{"compound": "LiNaPb2BrCl5", "space_group": "P1", "method": "DFT (PBEsol)", "formation energy referenced to the R3 phases of LiNaPb2Cl6 and LiNaPb2Br6 [meV per atom]": 0.085, "hole effective mass (harmonic mean over directions) [m_0]": 1.870}